1. Ta2Nb2MoC5 (Imm2): PET-OMat-S (machine-learned potential) formation energy per atom -0.44 eV per atom
2. ordered MnSe0.5Te0.5 (P-6m2): DFT (LDA) formation energy per atom -0.02 eV per atom
3. In2ScLaO6 (P-6m2): DFT-PBE (remark: doubtful: it includes the strain energy of another functional's geometry) formation energy per atom -2.22 eV per atom
4. Ni2ReSn (Fm-3m): SevenNet-l3i5 (machine-learned potential) formation energy per atom 0.25 eV per atom
5. BiTaS4 (P-6m2): MACE-MPA-0 (machine-learned potential) (remark: doubtful: it includes the strain energy of another functional's geometry) formation energy per atom -0.34 eV per atom
6. KLaHf2O6 (I-42m): DFT-PBEsol formation energy per atom -3.29 eV per atom
7. AgCuCl2 (P-4m2): vdW-DF-cx (remark: doubtful: it relaxed to a cell whose proportions differ from the given one's by over 8%) formation energy per atom -0.40 eV per atom
8. ReRu (P3m1): WC (remark: doubtful: it includes the strain energy of another functional's geometry) formation energy per atom -0.06 eV per atom
9. tungsten trisulfide (WS3) (P4/ncc): DFT-r2SCAN (remark: doubtful) formation energy per atom -0.41 eV per atom
10. SnGe3Si2N8 (Pm): MACE-MPA-0 (machine-learned potential) formation energy per atom -0.35 eV per atom
11. Hf3W3Al2C4 (P3m1): PET-OMat-S (machine-learned potential) formation energy per atom -0.49 eV per atom
12. VMoS3Se (P3m1): PET-OMat-S (machine-learned potential) (remark: doubtful: it includes the strain energy of another functional's geometry) formation energy per atom -0.82 eV per atom
13. BiPb2TaO6 (Fm-3m): DFT-r2SCAN (remark: doubtful: it includes the strain energy of another functional's geometry) formation energy per atom -1.82 eV per atom
14. ZnB4In (Pmmm): DFT-PBEsol formation energy per atom 0.44 eV per atom
15. CoNi2Si6 (Immm): rSCAN (remark: doubtful: it includes the strain energy of another functional's geometry) formation energy per atom -0.40 eV per atom
16. ZrMoN2 (P-6): DFT-PBEsol formation energy per atom -1.11 eV per atom
17. ordered Sn0.5Ge0.25Si0.25 (P-4m2): r²SCAN+SOC formation energy per atom 0.10 eV per atom
18. YInN2 (P4/mmm): DFT (LDA) formation energy per atom -1.06 eV per atom
19. Zn6S4SeTe (P3m1): DFT-PBEsol formation energy per atom -0.69 eV per atom
20. ZrSnS2Se2 (Pm): DFT (LDA) formation energy per atom -0.93 eV per atom
21. Lu4La2Mn23 (Imm2): DFT-PBE formation energy per atom 0.06 eV per atom
22. Ge2Sc2STe4 (Cm): DFT-PBEsol formation energy per atom -0.75 eV per atom
23. Ba2MnIn2O6 (I4/mmm): PBE+U formation energy per atom -2.23 eV per atom
24. Hg4ZnSeTe4 (R3m): DFT-PBEsol formation energy per atom -0.17 eV per atom